r2SCAN-D4//ωB97X-D3(BJ) predicts that gaseous Ti(SiH3)(OMe)3 (name: trimethoxo(silyl)titanium) (remark: not checked against measurements) has a VIE of 8.16 eV, an adiabatic ionization potential with rearrangement of the cation of 6.53 eV, an adiabatic electron affinity of 0.65 eV and a vertical detachment energy (VDE) of the anion of 1.33 eV. CCSD(T)//ωB97X-D3(BJ) gives gaseous ZnF (name: zinc monofluoride) (remark: not checked against measurements) a VIE of 9.45 eV, an adiabatic ionization energy of 9.34 eV, an E(neutral) − E(anion) with both at the neutral equilibrium geometry of 1.86 eV, an adiabatic electron affinity of 1.95 eV and a vertical detachment energy (VDE) of the anion of 2.18 eV. PBE0-D3(BJ)//ωB97X-D3(BJ) predicts that gaseous SnH2(OH) (name: dihydrido(hydroxo)tin) (remark: not checked against measurements) has a VIE of 8.39 eV, an adiabatic ionization energy of 7.49 eV, an E(neutral) − E(anion) with both at the neutral equilibrium geometry of 1.33 eV, an adiabatic electron affinity of 2.00 eV and a vertical detachment energy (VDE) of the anion of 2.59 eV. PBE0-D3(BJ)//ωB97X-D3(BJ) gives gaseous Si(SH)2 (name: bis(sulfanyl)silicon) (remark: not checked against measurements) a VIE of 8.93 eV, an adiabatic ionization energy of 8.55 eV, an E(neutral) − E(anion) with both at the neutral equilibrium geometry of 0.48 eV, an adiabatic electron affinity of 0.81 eV and a vertical detachment energy (VDE) of the anion of 1.40 eV. r2SCAN-D4//ωB97X-D3(BJ) gives gaseous LuH2 (name: lutetium dihydride) (remark: not checked against measurements) a VIE of 6.62 eV, an adiabatic ionization energy of 6.51 eV, an E(neutral) − E(anion) with both at the neutral equilibrium geometry of 0.77 eV, an adiabatic electron affinity of 0.81 eV and a vertical detachment energy (VDE) of the anion of 0.89 eV. B2GP-PLYP-D3(BJ)//ωB97X-D3(BJ) gives gaseous Ru(MeCp)(NH2) (name: amido(methylcyclopentadienyl)ruthenium) (remark: not checked against measurements) a VIE of 7.01 eV, an adiabatic ionization energy of 6.84 eV, an adiabatic electron affinity of 0.28 eV and a vertical detachment energy (VDE) of the anion of 0.45 eV. ωB97M-V//ωB97X-D3(BJ) gives gaseous SnF4 (name: tin tetrafluoride) (remark: not checked against measurements) a VIE of 15.33 eV, an adiabatic ionization energy of 14.02 eV, an E(neutral) − E(anion) with both at the neutral equilibrium geometry of 1.47 eV, an adiabatic electron affinity of 2.48 eV and a vertical detachment energy (VDE) of the anion of 3.99 eV. B2GP-PLYP-D3(BJ)//ωB97X-D3(BJ) gives gaseous SbH2 (name: antimony dihydride) (remark: not checked against measurements) a VIE of 8.60 eV, an adiabatic ionization energy of 8.61 eV, an E(neutral) − E(anion) with both at the neutral equilibrium geometry of 1.22 eV, an adiabatic electron affinity of 1.25 eV and a vertical detachment energy (VDE) of the anion of 1.23 eV. r2SCAN-D4//ωB97X-D3(BJ) predicts that gaseous SiF3(NCO) (name: trifluoro(isocyanato)silane) (remark: not checked against measurements) has a VIE of 12.16 eV, an adiabatic ionization energy of 11.70 eV, an adiabatic electron affinity of 0.32 eV and a vertical detachment energy (VDE) of the anion of 2.16 eV. PBE0-D3(BJ)//ωB97X-D3(BJ) predicts that gaseous ZrOCl (name: chlorooxozirconium) (remark: not checked against measurements) has a VIE of 7.30 eV, an adiabatic ionization energy of 7.20 eV, an E(neutral) − E(anion) with both at the neutral equilibrium geometry of 1.42 eV, an adiabatic electron affinity of 1.48 eV and a vertical detachment energy (VDE) of the anion of 1.55 eV. PBE0-D3(BJ)//ωB97X-D3(BJ) gives gaseous InPhCl2 (name: dichloro(phenyl)indium) (remark: not checked against measurements) a VIE of 9.60 eV, an adiabatic ionization energy of 9.27 eV, an E(neutral) − E(anion) with both at the neutral equilibrium geometry of 0.52 eV, an adiabatic electron affinity of 1.73 eV and a vertical detachment energy (VDE) of the anion of 2.74 eV. ωB97M-V//ωB97X-D3(BJ) predicts that gaseous SnMeBr (name: bromo(methyl)tin) (remark: not checked against measurements) has a VIE of 8.71 eV, an adiabatic ionization energy of 8.44 eV, an E(neutral) − E(anion) with both at the neutral equilibrium geometry of 1.08 eV, an adiabatic electron affinity of 1.26 eV and a vertical detachment energy (VDE) of the anion of 1.34 eV. B2GP-PLYP-D3(BJ)//ωB97X-D3(BJ) gives gaseous BaCl2 (name: barium dichloride) (remark: not checked against measurements) a VIE of 9.83 eV, an adiabatic ionization energy of 8.88 eV, an E(neutral) − E(anion) with both at the neutral equilibrium geometry of 0.85 eV, an adiabatic electron affinity of 0.96 eV and a vertical detachment energy (VDE) of the anion of 1.00 eV. PBE0-D3(BJ)//ωB97X-D3(BJ) predicts that gaseous SbI2 (name: antimony diiodide) (remark: not checked against measurements) has a VIE of 7.75 eV and an adiabatic ionization energy of 7.79 eV. PBE0-D3(BJ)//ωB97X-D3(BJ) gives gaseous MoH4 (name: molybdenum tetrahydride) (remark: not checked against measurements) a VIE of 9.46 eV, an adiabatic ionization potential with rearrangement of the cation of 7.91 eV, an E(neutral) − E(anion) with both at the neutral equilibrium geometry of 0.61 eV, an adiabatic electron affinity of 1.22 eV and a vertical detachment energy (VDE) of the anion of 1.68 eV. CCSD(T)//ωB97X-D3(BJ) predicts that gaseous SiCl3(NH3) (name: amminetrichlorosilicon) (remark: not checked against measurements) has a VIE of 7.84 eV, an adiabatic ionization energy of 5.21 eV, an E(neutral) − E(anion) with both at the neutral equilibrium geometry of 1.28 eV, an electron affinity (adiabatic, anion in loosely held pieces) of 2.91 eV and a vertical detachment energy (VDE) of the anion as a loosely bound fragment complex of 4.04 eV. B2GP-PLYP-D3(BJ)//ωB97X-D3(BJ) gives gaseous HfClBr2 (name: dibromochlorohafnium) (remark: not checked against measurements) a VIE of 7.82 eV, an adiabatic ionization energy of 7.59 eV, an E(neutral) − E(anion) with both at the neutral equilibrium geometry of 1.32 eV, an adiabatic electron affinity of 1.35 eV and a vertical detachment energy (VDE) of the anion of 1.45 eV. CCSD(T)//ωB97X-D3(BJ) predicts that gaseous TaCl2(NMe2) (name: dichloro(dimethylamido)tantalum) (remark: not checked against measurements; a ground state's spin is unsure) has a VIE of 6.54 eV, an adiabatic ionization energy of 6.48 eV, an E(neutral) − E(anion) with both at the neutral equilibrium geometry of 0.53 eV, an adiabatic electron affinity of 0.95 eV and a vertical detachment energy (VDE) of the anion of 1.16 eV. PBE0-D3(BJ)//ωB97X-D3(BJ) predicts that gaseous P(SH) (name: (sulfanyl)phosphorus) (remark: not checked against measurements; a ground state's spin is unsure) has a VIE of 8.48 eV, an adiabatic ionization energy of 8.36 eV, an E(neutral) − E(anion) with both at the neutral equilibrium geometry of 1.21 eV and an adiabatic electron affinity of 1.29 eV. PBE0-D3(BJ)//ωB97X-D3(BJ) predicts that gaseous FeS (name: iron monosulfide) (remark: not checked against measurements) has a VIE of 8.09 eV and an E(neutral) − E(anion) with both at the neutral equilibrium geometry of 1.66 eV. CCSD(T)//ωB97X-D3(BJ) gives gaseous ZrBr (name: zirconium monobromide) (remark: a ground state's spin is unsure) a VIE of 6.55 eV. PBE0-D3(BJ)//ωB97X-D3(BJ) gives gaseous PbBr3 (name: lead tribromide) (remark: not checked against measurements) a VIE of 9.36 eV, an adiabatic ionization potential with rearrangement of the cation of 8.47 eV, an E(neutral) − E(anion) with both at the neutral equilibrium geometry of 3.91 eV, an adiabatic electron affinity of 4.45 eV and a vertical detachment energy (VDE) of the anion of 4.62 eV. ωB97M-V//ωB97X-D3(BJ) predicts that gaseous CoO(OH)2 (name: dihydroxooxocobalt) (remark: not checked against measurements; the double hybrid and the other functionals disagree) has a VIE of 10.70 eV. CCSD(T)//ωB97X-D3(BJ) gives gaseous AlMe3(OMe2) (name: (dimethyl ether)trimethylaluminium) (remark: not checked against measurements) a VIE of 9.05 eV, an adiabatic ionization energy of 7.89 eV, an electron affinity (adiabatic, anion in loosely held pieces) of 0.67 eV and a vertical detachment energy (VDE) of the anion as a loosely bound fragment complex of 4.30 eV. B2GP-PLYP-D3(BJ)//ωB97X-D3(BJ) predicts that gaseous SiBr(OMe)3 (name: bromotrimethoxysilane) (remark: not checked against measurements) has a VIE of 10.60 eV and an adiabatic ionization energy of 9.78 eV. ωB97M-V//ωB97X-D3(BJ) gives gaseous Si(SiCl3)Cl (name: chloro(trichlorosilyl)silicon) a VIE of 8.94 eV and an adiabatic ionization energy of 8.48 eV. B2GP-PLYP-D3(BJ)//ωB97X-D3(BJ) gives gaseous AlH3(NCMe) (name: (acetonitrile)trihydridoaluminium) (remark: not checked against measurements) a VIE of 9.63 eV, an adiabatic ionization energy of 8.45 eV, an adiabatic electron affinity of 0.43 eV and a vertical detachment energy (VDE) of the anion of 1.86 eV. CCSD(T)//ωB97X-D3(BJ) predicts that gaseous MoF(OH) (name: fluoro(hydroxo)molybdenum) (remark: not checked against measurements) has a VIE of 8.39 eV, an adiabatic ionization energy of 7.84 eV and an E(neutral) − E(anion) with both at the neutral equilibrium geometry of 0.87 eV. ωB97M-V//ωB97X-D3(BJ) gives gaseous TeCl2 (name: tellurium dichloride) (remark: not checked against measurements) a VIE of 8.88 eV, an adiabatic ionization energy of 8.81 eV, an E(neutral) − E(anion) with both at the neutral equilibrium geometry of 0.86 eV and a vertical detachment energy (VDE) of the anion of 3.82 eV. CCSD(T)//ωB97X-D3(BJ) gives gaseous α-terpinene (name: 1-isopropyl-4-methyl-1,3-cyclohexadiene) a VIE of 7.83 eV and an adiabatic ionization energy of 7.56 eV. B2GP-PLYP-D3(BJ)//ωB97X-D3(BJ) predicts that gaseous La(OMe)2 (name: dimethoxolanthanum) (remark: not checked against measurements) has a VIE of 4.95 eV, an adiabatic ionization energy of 4.81 eV, an E(neutral) − E(anion) with both at the neutral equilibrium geometry of 0.61 eV, an adiabatic electron affinity of 0.62 eV and a vertical detachment energy (VDE) of the anion of 0.67 eV. PBE0-D3(BJ)//ωB97X-D3(BJ) predicts that gaseous MeOH (name: methanol) has a VIE of 10.82 eV and an adiabatic ionization energy of 10.48 eV.